Na<sub>3</sub>HfF<sub>8</sub> (space group Cmcm, #63), neutral interstitial H atom (H<sub>i</sub>), 24-atom supercell, referenced to the pure elements by AM05 (remark: doubtful: it includes the strain energy of another functional's geometry) → defect formation energy -3.9 eV
NiPt<sub>3</sub>Si<sub>4</sub> (space group I4mm, #107), neutral Si vacancy (V<sub>Si</sub>) (next to 1 Ni and 5 Pt), 32-atom supercell, referenced to the pure elements by MACE-MPA-0 (machine-learned potential) → defect formation energy 1.0 eV
Bi<sub>2</sub>Te<sub>3</sub> (space group R-3m, #166), neutral Bi on the Te site (Bi<sub>Te</sub>) (6-fold site), 35-atom host supercell, Te-rich regime by SevenNet-0+D3(BJ) (machine-learned potential) → defect formation energy 1.4 eV
ordered Ga<sub>0.5</sub>AlIn<sub>0.5</sub>O<sub>3</sub> (space group R3, #146), neutral Ga on the Al site (Ga<sub>Al</sub>) (site 2 of 2), 40-atom supercell, referenced to the pure elements by r2SCAN+D4 (remark: doubtful: it includes the strain energy of another functional's geometry) → defect formation energy 3.0 eV
ilmenite-type MnNiO3 (space group R-3), neutral O interstitial, 40-atom cell, from the pure elements by r2SCAN meta-GGA → defect formation energy 3.0 eV
Al<sub>3</sub>AsP<sub>2</sub> (space group P3m1, #156), neutral Al on the P site (Al<sub>P</sub>) (site 2 of 2), 24-atom supercell, referenced to the pure elements by PET-OMat-S (machine-learned potential) → defect formation energy 3.8 eV
cubic Laves phase SrPd<sub>2</sub> (space group Fd-3m, #227), neutral Pd vacancy (V<sub>Pd</sub>), 24-atom host supercell, Pd-rich regime by DFT (PBEsol) → defect formation energy 1.9 eV
ordered AlP<sub>0.75</sub>As<sub>0.25</sub> (space group Cm, #8), neutral interstitial As (As<sub>i</sub>), 48-atom supercell, referenced to the pure elements by AM05 (remark: doubtful: it includes the strain energy of another functional's geometry) → defect formation energy 3.3 eV
Ba<sub>2</sub>ZnO<sub>3</sub> (space group C2/c, #15), neutral interstitial Zn (Zn<sub>i</sub>), 24-atom supercell, referenced to the pure elements by MACE-MPA-0 (machine-learned potential) → defect formation energy 3.3 eV
Mg<sub>2</sub>TiGeO<sub>6</sub> (space group R3, #146), neutral Ge on the Mg site (Ge<sub>Mg</sub>) (site 1 of 2), 40-atom supercell, referenced to the pure elements by r2SCAN meta-GGA (remark: doubtful: it includes the strain energy of another functional's geometry) → defect formation energy 5.3 eV
ordered In<sub>0.25</sub>Ga<sub>0.75</sub>Sb (space group P-4m2, #115), neutral Sb on the Ga site (Sb<sub>Ga</sub>) (site 1 of 2), 32-atom supercell, referenced to the pure elements by revPBE+D3(BJ) (remark: doubtful: it includes the strain energy of another functional's geometry) → defect formation energy 1.7 eV
Al<sub>2</sub>InN<sub>3</sub> (space group Cmc2<sub>1</sub>, #36), neutral In vacancy (V<sub>In</sub>), 48-atom supercell, referenced to the pure elements by SevenNet-l3i5 (machine-learned potential) → defect formation energy 5.3 eV